LiCuSn [F-43m] was studied in r²SCAN, where its density equals 5.71 g/cm³, its cohesive energy equals 3.04 eV/atom and its states at Fermi level equals 0.403 per eV per atom.
Within r²SCAN, RbScAs2O7 [P21/c] is found to have a density of 3.69 g/cm³, an energy above competing phases of -38 meV/atom and a cohesive energy of 4.91 eV/atom.
rhombohedral BaTiO3 [R3m] was studied in r²SCAN, where its density equals 5.94 g/cm³, its energy above competing phases equals -41 meV/atom and its cohesive energy equals 6.46 eV/atom. In the lab, BaTiO3 (tetragonal, P4mm) shows a density of 5.9988 g/cm³ (single crystal, 298 K).
Ni5Be2H2 [I-4m2] was studied in r²SCAN, where its density equals 7.19 g/cm³, its energy above competing phases equals 39 meV/atom, its cohesive energy equals 4.12 eV/atom and its states at Fermi level equals 0.35 per eV per atom.
AlBS3 [Cc] was studied in r²SCAN, where its density equals 2.46 g/cm³, its energy above competing phases equals 78 meV/atom and its cohesive energy equals 4.52 eV/atom.
Within r²SCAN+rVV10, Hf3InC2 MAX phase is found to have a density of 11.84 g/cm³, an energy above competing phases of -9 meV/atom, a cohesive energy of 7.32 eV/atom and a states at Fermi level of 0.23 per eV per atom.
Within GGA-PBEsol, Heusler LuPd2In [Fm-3m] is found to have a density of 11.54 g/cm³ and a states at Fermi level of 0.46 per eV per atom.
Within r²SCAN+rVV10, LaIn2I5 [Imm2] is found to have a density of 5.27 g/cm³ and a cohesive energy of 3.21 eV/atom.